With SevenNet-l3i5 (machine-learned potential), we obtain for a neutral Ta-site vacancy (V(Ta)) (3-fold site) in Ta3GaC2 [P63/mmc, hexagonal] (48-atom cell, chemical potentials of the pure elements) a defect formation energy of 2.69 eV. Calculations on Sr3CoRh2Ir3Ge6 [F222] with DFT (r2SCAN) yield a density of states within about 0.4 eV of the Fermi level of 0.320 states/eV per atom and an energy of mixing from SrRhIrGe2 and SrCoIrGe2 in the I-4m2 structure of -1.554 meV/atom. Calculations on Sn substituting for Ga (site 2 of 3) in In4Ga3AlSb8 [Cm] (1 in 6) with r2SCAN+rVV10 (remark: doubtful) yield a substitution energy of 0.75 eV. With DFT-PBEsol, we obtain for CsGeSbBr6 [P312] an elastic constant C33 of 11.80 GPa, an elastic constant C44 of 4.88 GPa, a Poisson's ratio (Hill average) of 0.360, a longitudinal speed of sound in a polycrystal of 2.120 km/s, a transverse speed of sound in a polycrystal of 0.992 km/s and an elastic Debye temperature of 97.25 K. Calculations on Nb at the Ag position (Nb(Ag)) (site 1 of 2) in silver thiophosphate (Ag3PS4) [Pmn21, orthorhombic] (site fraction 1/12) with optB86b-vdW (remark: doubtful: it includes the strain energy of another functional's geometry) yield a substitution energy of 0.16 eV. Calculations on La3IrPt [C2/m, monoclinic] with DFT (r2SCAN) yield a lattice constant a of 15.13 Å, a lattice constant b of 4.343 Å, a lattice constant c of 9.867 Å, a density of 8.587 g/cm³, a mean distance to the nearest neighbour of 2.887 Å and a β of the conventional cell of 106.4 °. Calculations on SrPt4Ga2 [P42/mnm, tetragonal] with MACE-MPA-0 (machine-learned potential) yield a shear modulus (Hill average) of 44.28 GPa, a Young's modulus (Hill average) of 119.3 GPa, an elastic constant C11 of 160.8 GPa, an elastic constant C12 of 111.5 GPa, an elastic constant C13 of 106.4 GPa and an elastic constant C33 of 201.8 GPa. With DFT (r2SCAN), we obtain for Sn substituting for Si in HfNi4Si2 [P42/mnm] (1 in 8) a density of states within about 0.4 eV of the Fermi level of 0.713 states/eV per atom. Calculations on zirconium monotelluride (ZrTe) [P4/nmm, tetragonal] with r2SCAN+D3(BJ) yield a lattice constant a of 3.776 Å, a lattice constant c of 7.042 Å, a density of 7.238 g/cm³, a mean distance to the nearest neighbour of 2.937 Å and a mean spacing of the layers of 7.042 Å. With HSE06@PBE, we obtain for the ordered Si0.5Ge0.5 (0 1 0) surface [Cm, monoclinic] (film thickness: 7.9 Å, termination: H) an ionization energy of 4.93 eV. Calculations on Rb2RhCo2S4 [Fmmm] with DFT (r2SCAN) yield a net moment of 0.33 μB/atom. Calculations on the MgSc4Al5 (1 1 0) surface [P4/mmm, tetragonal] (t_film = 6.7 Å) with DFT (r2SCAN) yield a work function of 3.93 eV. With vdW-DF3-opt1, we obtain for CrB-type zirconium monosilicide a density of states within about 0.4 eV of the Fermi level of 0.348 states/eV per atom. Calculations on Ir4Ag3 [Fmmm, orthorhombic] with r2SCAN+SOC yield a density of states within about 0.4 eV of the Fermi level of 0.696 states/eV per atom. Calculations on Cd at the Ga position (Cd(Ga)) in Y3NiIn2Ga3 [P31m, trigonal] (site fraction 1/9) with vdW-DF3-opt1 (remark: doubtful: it includes the strain energy of another functional's geometry) yield a substitution energy of 0.38 eV. Calculations on a neutral Au-site vacancy (V(Au)) in ZrCo4Au [F-43m, cubic] (supercell of 24 atoms) with WC (remark: doubtful) yield a net spin moment of the cell of 20.06 μB.